DFT results

We ran r2SCAN+rVV10 on Sn cluster with 5 atoms on H-covered Si(111), at one H per top Si atom (no chemical reaction with the support) (remark: this method missed its lab check; rests on an intact structure that is metastable against reacting with the surface) and found that its energy of the heaped or upright form less the flat-lying form is -0.96 eV.

When a 3-atom Pd cluster on bare TiN(100) (unreacted with the surface) is calculated with RPBE (remark: the same calculation in r2SCAN+rVV10 missed its lab check), the energy of the heaped or upright form less the flat-lying form is -0.04 eV.

We ran PBEsol on Au3/MoS2 monolayer, freestanding, with 1 in 16 top S atoms vacant (no chemical reaction with the support) (remark: the same calculation in r2SCAN+rVV10 missed its lab check; the flat form isn't level) and found that its energy of the heaped or upright form less the flat-lying form is -0.20 eV.

When a 2-atom Ir cluster on bare α-Al2O3(0001) (unreacted with the surface) is calculated with HSE06+D3(BJ)//r2SCAN+rVV10 (remark: the same calculation in r2SCAN+rVV10 missed its lab check; the heaped form may be barely stable, or a saddle; the flat form isn't level), the energy of the heaped or upright form less the flat-lying form is 0.80 eV.

We ran r2SCAN+rVV10 on Al_6 on clean tetragonal W2N(001) (β-Mo2N structure) (no chemical reaction with the support) (remark: this method missed its lab check; the program warned about an electronic state; the slab's magnetism may be an artefact; the surface is metastable, as it has a lower form) and found that its energy of the heaped or upright form less the flat-lying form is 0.90 eV.

When the GaN(10-10)-supported Au_2 cluster (bare support) (no chemical reaction with the support) is calculated with rev-vdW-DF2 (remark: the same calculation in r2SCAN+rVV10 missed its lab check), the energy of the heaped or upright form less the flat-lying form is 0.71 eV.

When a 6-atom Ag cluster on graphene (unreacted with the surface) is calculated with r2SCAN+rVV10 (remark: this method missed its lab check), the energy of the heaped or upright form less the flat-lying form is 0.12 eV.

We ran PBEsol on a 4-atom Sn cluster on clean beta-phase Mo2N(001) (no chemical reaction with the support) (remark: the same calculation in r2SCAN+rVV10 missed its lab check) and found that its energy of the heaped or upright form less the flat-lying form is 0.82 eV.

When Ta_2 cluster on 1L-WSe2 (no chemical reaction with the support) is calculated with rev-vdW-DF2 (remark: the same calculation in r2SCAN+rVV10 missed its lab check; rests on an intact structure that is metastable against reacting with the surface; the heaped form may be barely stable, or a saddle; the flat form isn't level), the energy of the heaped or upright form less the flat-lying form is 0.84 eV.

We ran HSE06+D3(BJ)//r2SCAN+rVV10 on a 6-atom Ir cluster on α-cristobalite SiO2(101) with 4.9 single silanols per nm² (unreacted with the surface) (remark: the same calculation in r2SCAN+rVV10 missed its lab check; may include a change of the surface itself; rests on an intact structure that is metastable against reacting with the surface; the flat form isn't level) and found that its energy of the heaped or upright form less the flat-lying form is -1.07 eV.

When tantalum cluster (n = 6) on a bare monoclinic-phase HfO2(-111) substrate (no chemical reaction with the support) is calculated with rev-vdW-DF2 (remark: the same calculation in r2SCAN+rVV10 missed its lab check; the flat form isn't level), the energy of the heaped or upright form less the flat-lying form is -1.22 eV.

We ran r2SCAN+rVV10 on Mo(110)-supported Ti4 cluster (no chemical reaction with the support) (remark: this method missed its lab check) and found that its energy of the heaped or upright form less the flat-lying form is 2.89 eV.